| Formula | Space group | Method | Result |
|---|---|---|---|
| HfGe | Pnma, orthorhombic | the Boltzmann equation for a metal (on r2SCAN's electron-phonon coupling, with PBEsol's spin-orbit correction) | electron λ_mfp (300 K, r2SCAN, any SOC correction applied) 15.8 nm; r2SCAN electron-phonon resistivity at room temperature, SOC-corrected where applicable 43.54 μΩ cm; r2SCAN square-wire resistivity ρ (w = 8 nm, T = 300 K, any SOC correction included) 107.0 μΩ cm; electron mean free time in the Drude model at room temperature 32.8 fs; r2SCAN electrical resistivity anisotropy ratio (max/min, including any SOC correction) 1.19; ρph(300 K) along the best-conducting direction (r2SCAN, SOC-corrected where applicable) 39.22 μΩ cm |
| Ca2YAu3 | Cmmm, orthorhombic | the Boltzmann equation for a metal (on r2SCAN's electron-phonon coupling, with PBEsol's spin-orbit correction) | electron λ_mfp (300 K, r2SCAN, any SOC correction applied) 7.5 nm; electron-phonon resistivity ρe-ph at room temperature 20.79 μΩ cm; r2SCAN square-wire resistivity ρ (w = 8 nm, T = 300 K, any SOC correction included) 23.7 μΩ cm; Drude relaxation time at room temperature (r2SCAN, with any spin-orbit correction) 10.1 fs; r2SCAN electrical resistivity anisotropy ratio (max/min, including any SOC correction) 2.13; ρph(300 K) along the best-conducting direction (r2SCAN, SOC-corrected where applicable) 15.92 μΩ cm |
| niobium indium carbide MAX phase | P63/mmc, hexagonal | phonons alone in r2SCAN, at 300 K | electron λ_mfp (300 K, r2SCAN, any SOC correction applied) 6.6 nm; r2SCAN electron-phonon resistivity at room temperature, SOC-corrected where applicable 24.16 μΩ cm |
| TiMoS3 | P21/m | phonons alone in r2SCAN, at 300 K | electron λ_mfp (300 K, r2SCAN, any SOC correction applied) 2.8 nm; r2SCAN electron-phonon resistivity at room temperature, SOC-corrected where applicable 105.43 μΩ cm |
| Y3As2Te | P-3m1 | the Boltzmann equation for a metal (on r2SCAN's electron-phonon coupling, with PBEsol's spin-orbit correction) | electron λ_mfp (300 K, r2SCAN, any SOC correction applied) 15.1 nm; electron-phonon resistivity ρe-ph at room temperature 20.23 μΩ cm; r2SCAN square-wire resistivity ρ (w = 8 nm, T = 300 K, any SOC correction included) 42.2 μΩ cm; Drude relaxation time at room temperature (r2SCAN, with any spin-orbit correction) 20.8 fs; r2SCAN electrical resistivity anisotropy ratio (max/min, including any SOC correction) 2.98; ρph(300 K) along the best-conducting direction (r2SCAN, SOC-corrected where applicable) 15.75 μΩ cm |
| Pr6Ni2N | P21/c | phonons alone in r2SCAN, at 300 K | electron λ_mfp (300 K, r2SCAN, any SOC correction applied) 1.6 nm; electron-phonon resistivity ρe-ph at room temperature 250.07 μΩ cm |
| HfNbC2 | R-3m, rhombohedral | the Boltzmann equation for a metal (on r2SCAN's electron-phonon coupling, with PBEsol's spin-orbit correction) | electron λ_mfp (300 K, r2SCAN, any SOC correction applied) 5.1 nm; r2SCAN electron-phonon resistivity at room temperature, SOC-corrected where applicable 21.56 μΩ cm; r2SCAN square-wire resistivity ρ (w = 8 nm, T = 300 K, any SOC correction included) 34.6 μΩ cm; Drude relaxation time at room temperature (r2SCAN, with any spin-orbit correction) 6.7 fs; r2SCAN electrical resistivity anisotropy ratio (max/min, including any SOC correction) 1.14; ρph(300 K) along the best-conducting direction (r2SCAN, SOC-corrected where applicable) 19.77 μΩ cm |
| Sc6Sb5Se | C2/m, monoclinic | the Boltzmann equation for a metal (on r2SCAN's electron-phonon coupling, with PBEsol's spin-orbit correction) | electron λ_mfp (300 K, r2SCAN, any SOC correction applied) 15.6 nm; r2SCAN electron-phonon resistivity at room temperature, SOC-corrected where applicable 20.97 μΩ cm; r2SCAN square-wire resistivity ρ (w = 8 nm, T = 300 K, any SOC correction included) 62.1 μΩ cm; Drude relaxation time at room temperature (r2SCAN, with any spin-orbit correction) 24.9 fs; resistivity anisotropy ρ_max/ρ_min 1.06; electrical resistivity due to phonon scattering at room temperature along the least resistive direction 20.36 μΩ cm |
| Ni3N (trinickel nitride) | P6322, hexagonal | phonons alone in r2SCAN, at 300 K | electron λ_mfp (300 K, r2SCAN, any SOC correction applied) 6.1 nm; r2SCAN electron-phonon resistivity at room temperature, SOC-corrected where applicable 28.67 μΩ cm |
| Tc2N | P63/mmc, hexagonal | phonons alone in r2SCAN, at 300 K | electron λ_mfp (300 K, r2SCAN, any SOC correction applied) 4.3 nm; r2SCAN electron-phonon resistivity at room temperature, SOC-corrected where applicable 25.30 μΩ cm |
| Y4Mg3Rh2 | P2/m, monoclinic | phonons alone in r2SCAN, at 300 K | electron λ_mfp (300 K, r2SCAN, any SOC correction applied) 4.0 nm; r2SCAN electron-phonon resistivity at room temperature, SOC-corrected where applicable 50.11 μΩ cm |
| TaMo2C2 | R-3m, rhombohedral | the Boltzmann equation for a metal (on r2SCAN's electron-phonon coupling, with PBEsol's spin-orbit correction) | electron λ_mfp (300 K, r2SCAN, any SOC correction applied) 3.5 nm; electron-phonon resistivity ρe-ph at room temperature 26.88 μΩ cm; r2SCAN square-wire resistivity ρ (w = 8 nm, T = 300 K, any SOC correction included) 30.3 μΩ cm; Drude relaxation time at room temperature (r2SCAN, with any spin-orbit correction) 5.8 fs; r2SCAN electrical resistivity anisotropy ratio (max/min, including any SOC correction) 1.87; ρph(300 K) along the best-conducting direction (r2SCAN, SOC-corrected where applicable) 22.72 μΩ cm |
| Ga2Ti5N3 | R-3m, rhombohedral | phonons alone in r2SCAN, at 300 K | electron λ_mfp (300 K, r2SCAN, any SOC correction applied) 3.6 nm; r2SCAN electron-phonon resistivity at room temperature, SOC-corrected where applicable 57.27 μΩ cm |